Computed values

Compound & Symmetry & Case & Functional & Remark & Result \\
\hline
F-43m phase of BP with Si-for-P substitution at 3.12% of the P positions (doping level 1.3×10²¹ cm⁻³) & - & periodic neutral impurities, r2SCAN lattice of the undoped host, spin-orbit coupling neglected & HSE06 on r2SCAN geometries & this method missed its lab check & calculated doping-induced band gap change between the host-like band edges -0.132 eV \\
clean Cu(111) surface & - & N atom (in C2H6N; bonded to 2 C, and to 2 Cu of the surface; one of 2 alike) of the adsorbed product of the step Ti(NMe2)3* → Ti(NMe2)2* + NMe2* (earlier: Ti(NMe2)4 dissociates at its bond to NMe2), surface coverage 1.14 nm⁻² & PBEsol ΔSCF on r2SCAN+rVV10 geometries & its lab check passed, but had no case like this; the product may have lower forms & binding energy of the N 1s photoemission line (zero at the Fermi level, calibrated using one measured line) 397.96 eV \\
wurtzite GaN & P63mc & Ca on Ga's site next to Mg on Ga's site, charge -1, spin 1/2, about Cs symmetry, nucleus: Ga with 4 N at 1.94 to 1.95 Å, 3.35 Å from the atom with the most spin & DD-PBE0 on HSE06 geometries & - & CQ(⁶⁹Ga) 3.98 MHz; site spin magnetisation (Voronoi-cell integration) -0.002 electrons \\
clean Si(001)-2×1 & - & band of the bend of SiH bonded to C and two Si (mixed with the antisymmetric Si-C stretch of C bonded to four Si; skeletal bend at C bonded to four Si; the lower in wavenumber of 2 such; one mode per cell) at the reacting site after the step SiH2Cl2(g) → SiHCl2* + H* (at the two atoms of one dimer (bare Si and bare C)), 2.4 nm² cell & r2SCAN+rVV10 & not checked against measurements; the product may have lower forms; less sure, as it couples to atoms that were held & IR intensity per cell with the field normal to the surface 0.0 km/mol \\
cubic C & Fd-3m, No. 227 & aluminum–vacancy pair (Vac_C–Al_C), charge -2, spin 1/2, about C2h symmetry, nucleus: C with 3 C at 1.50 to 1.52 Å and 1 Al at 2.02 Å, with the most spin, mean of 4 alike & DD-PBE0 on HSE06 geometries & - & isotropic ¹³C hyperfine coupling constant 75.1 MHz; ¹³C anisotropic hyperfine parameter b (A∥ = a + 2b) 20.5 MHz; site spin magnetisation (Voronoi-cell integration) 0.179 electrons \\
hexagonal WC & P-6m2, No. 187 & rhodium diffusion via vacancies, W-substitutional, in a pair with V_W, rich limits at Δμi = 0 or zero vacancy formation energy, whichever is reached first, without other compounds & PBEsol on r2SCAN geometries & the same calculation in r2SCAN missed its lab check; diffusion in real samples may be far faster & Ea for diffusion, equilibrium cv, W-rich 10.19 eV; Ea for diffusion, equilibrium cv, C-rich 9.70 eV \\
rhombohedral Bi2Se3 & R-3m, No. 166 & platinum in an interstitial position (Pt_i), atoms exchanged with reservoirs of the pure elements & rev-vdW-DF2 with HSE06 band edges & a lower state may be missing; not checked against measurements & defect formation enthalpy with the Fermi energy at midgap 1.00 eV; most stable charge state with the Fermi level at midgap 2 e \\
reaction H2* + F* → HF* + H* on Si-terminated HfSi(210) (axes b < c < a) & - & - & harmonic transition-state theory on r2SCAN+rVV10//rev-vdW-DF2 & the same calculation in rev-vdW-DF2 missed its lab check on barriers & log10 of the forward reaction rate per site in s⁻¹ at unit coverages and 200 °C -5.0; log10 of the forward reaction rate per site in s⁻¹ at unit coverages and 300 °C -2.0; log10 of the forward reaction rate per site in s⁻¹ at unit coverages and 400 °C 0.1; 300 °C reverse rate constant per site at unit coverages, log10(k/s⁻¹) 9.5 \\
bare MgO(100) modified by 2:1 F-for-O replacement (0.7/nm²) & - & recoil ejection of F from the surface, T = 0 K, cell area A = 1.41 nm², E_recoil = 15.3 eV, outward and ⊥ surface, F bound to 5 substrate Mg atoms, height −1.86 Å relative to the topmost atom, single trajectory & r2SCAN molecular dynamics & - & vertical rise Δz of F at 40.03 fs 3.53 Å; vertical rise Δz of F at 48.05 fs 4.01 Å; vertical rise Δz of F at 57.7 fs 4.55 Å \\
Ir(cod)Cp adsorbed on Ir(211) precovered with 7.7 CO per nm² & - & 1.82 nm² cell, cod: 1,5-cyclooctadiene & optB88-vdW//rev-vdW-DF2 & the same calculation in rev-vdW-DF2 missed its lab check on clean surfaces; it binds differently on the clean surface & ΔE_ads relative to the clean surface (positive = weaker adsorption) 2.15 eV \\
sinoite (Si2N2O) & - & substitutional chromium on the silicon site (Cr_Si), charge -2, spin 2, about C1 symmetry, nucleus: Si with 1 O at 1.64 Å and 3 N at 1.65 to 1.74 Å, 2.97 Å from the atom with the most spin & DD-PBE0 on HSE06 geometries & - & site spin magnetisation (Voronoi-cell integration) 0.013 electrons \\
tetragonal AlTiN2 & I4_1/amd, No. 141 & interstitial iodine diffusion, I on the N site with that N atom displaced, fastest direction, in the (001) plane, 1 bar each of HI and H2, dilute limit, no compound formation & r2SCAN + harmonic transition-state theory & not checked against measurements; the small cell strains the interstitial, raising its energy; the small cell strains the saddle, raising its energy; one saddle of the network is mostly a move of host atoms, with an assumed prefactor; a lower path may have been missed; reaching this path from the most stable site may cost more & log₁₀[Φ/(atoms m⁻¹ s⁻¹)] at 100 °C -236.9; log₁₀[Φ/(atoms m⁻¹ s⁻¹)] at 400 °C -124.2; log₁₀[Φ/(atoms m⁻¹ s⁻¹)] at 800 °C -71.8 \\
cubic PdCu & Pm-3m, No. 221 & under uniaxial tension along [100], all other stress components relaxed & RPBE & so low a stress is rough, and there may be a later peak & tensile Cauchy stress σ at a strain of 1% 0.37 GPa; tensile Cauchy stress σ at a strain of 2.5% 0.80 GPa \\
a-Ga2O3 & - & O atom (neighbours Ga at 1.81 Å (which has 4 O), Ga at 1.82 Å (4 O), Ga at 1.92 Å (3 O); 3.01 Å from the defect) at an O vacancy (charge 0; the missing O was bonded to 3 Ga; nearest metals Ga at 1.6 Å, Ga at 1.6 Å, Ga at 2.7 Å, Ga at 3.1 Å and Ga at 3.6 Å) & LAK ΔSCF on r2SCAN geometries & not checked against measurements; a learned potential made the glass & O 1s core-level shift (CLS) from the mean O binding energy in the pristine film -0.01 eV \\
F-43m phase of AlAs with Si-for-As substitution at 6.25% of the As positions (doping level 1.4×10²¹ cm⁻³) & - & periodically repeated neutral dopants, lattice constants fixed at the undoped r2SCAN values & r²SCAN & the same calculation in HSE06 missed its lab check & change in conductivity effective mass on including SOC (pristine host, rigid-band model, same hole density) 22 % \\
an antiparallel bilayer of GaSe-type AlSe on ZrS2 midway between AbC AccA and AbC BaaB stacking & - & sites lettered from the bottom, anions in capitals, strained to a common lattice & HSE06-D3(BJ) on r2SCAN+rVV10 geometries & not checked against measurements & potential step (top vacuum minus bottom vacuum) 32.5 mV \\